First-principles data

1. Ga$_3$Al$_3$N$_4$Sb$_2$ in P3m1, same cell size and shape as In$_3$Al$_3$N$_4$Sb$_2$: rev-vdW-DF2 mean nearest-neighbour distance 2.173 Å, mean first-shell distance at the Ga site 2.678 Å
2. TaSbO$_5$ in I4mm: r2SCAN meta-GGA lattice constant a 5.287 Å, unit-cell parameter c 9.229 Å, D$_{calc}$ 4.926 g/cm3, mean nearest-neighbour distance 1.895 Å, shortest Sb–neighbor distance in the first coordination shell 1.911 Å, first-shell Sb bond distance (max.) 1.915 Å
3. WMoS4 in C2/m, at 3 GPa: PBE+D3(BJ) average volume per atom 16.6 Å³/atom
4. Sn3GeSi2N8 in C2, -0.8% uniaxial strain along [010]: WC m$_h$* (harmonic average over directions) 1.493 m_e
5. CrTiCN in Cm, under biaxial strain of +1.5% in the (001) plane: r2SCAN+rVV10 magnetic moment per atom 0.00 μB per atom
6. YSc2InN4 in P2/m, +3.6% biaxial strain in the (001) plane, other dimensions held: HSE06 hybrid DFT theoretical band gap E$_g$ 1.83 eV
7. CsCl-type TiRu, at p = 7.5 GPa: GGA-PBE electronic density of states near the Fermi level (within about 0.2 eV) 0.256 states/eV per atom, mean Fermi velocity ⟨v$_F$⟩ 7.533 10⁵ m/s
8. In$_6$Se$_5$S, atomically thin sheet, -2% uniaxial strain along the shortest lattice vector: r2SCAN meta-GGA strain energy 2.457 meV per atom, σ$_{2D}$ (uniaxial, tensile positive) -1.151 N/m
9. Ru$_3$SnC in Pm-3m, same cell size and shape as Mn$_3$SnC: GGA-PBEsol mean nearest-neighbour distance 2.084 Å, average distance from the Ru site to its 2 nearest neighbors 1.925 Å
10. PbO, atomically thin sheet, same cell size and shape as SnO: r2SCAN meta-GGA conduction band minimum below the vacuum level 1.56 eV
11. B2 WMo: DFT-LDA enthalpy of formation -0.02 eV atom⁻¹
12. CdSnO$_3$ in R32: GGA-PBE effective mass of electrons 0.16 m_e
13. Ba$_2$BiNbO$_6$ in P4/mmm: revPBE electronic density of states near the Fermi level (within about 0.2 eV) 0.132 states/eV per atom
14. Sr$_2$HfSnO$_6$ in P4/mmm: GGA-PBE enthalpy of formation -2.80 eV atom⁻¹
15. Hf$_2$SeTe$_3$ in P3m1, same cell size and shape as W$_2$SeTe$_3$: LAK electronic density of states near the Fermi level (within about 0.2 eV) 0.735 states/eV per atom
16. Cu2SSe in P-6m2, at 3 GPa: WC electronic density of states near the Fermi level (within about 0.4 eV) 0.331 states/eV per atom